Simulation summary

With PBE+D3(BJ), we obtain for phosphorus on the selenium site in ordered ReS1.5Se0.5 [No. 6] (1/4 substitution) an electronic density of states near the Fermi level (within about 0.4 eV) of 0.301 states/eV per atom.
Calculations on Hf4 N3 [No. 160] with DFT-PBE (remark: doubtful: the average over energy may be far from the value at the Fermi level itself, and can even change the other way) yield an electronic density of states near the Fermi level (within about 0.4 eV) of 0.419 states/eV per atom.
With DFT-r2SCAN, we obtain for CuNiSe2 [P3m1] an electronic density of states near the Fermi level (within about 0.4 eV) of 0.546 states/eV per atom.
Calculations on germanium on the silicon site (site 2 of 3) in C1 Si5 [No. 119] (1/45 substitution) with DFT-PBEsol yield an electronic density of states near the Fermi level (within about 0.4 eV) of 0.107 states/eV per atom.
With PW91, we obtain for HfTiV2O8 [C222] an electronic density of states near the Fermi level (within about 0.4 eV) of 0.438 states/eV per atom, a near-EF spin polarization of 87.55 % and a largest atomic spin magnetic moment of 0.933 Bohr magnetons.
Calculations on palladium on the iridium site in Co2 Ir1 Ta1 [No. 123] (1/8 substitution) with DFT-PBE yield an electronic density of states near the Fermi level (within about 0.4 eV) of 0.883 states/eV per atom.
With DFT (LDA), we obtain for a neutral cadmium vacancy in ordered Cd0.5Zn0.5O [No. 123] (supercell size: 32 atoms) (remark: doubtful) an electronic density of states near the Fermi level (within about 0.4 eV) of 0.262 states/eV per atom.
Calculations on a neutral Zr-on-Ti antisite in HfZr2TiN4 [Pmm2] (32-atom cell) with DFT-PBE yield an electronic density of states near the Fermi level (within about 0.4 eV) of 0.293 states/eV per atom.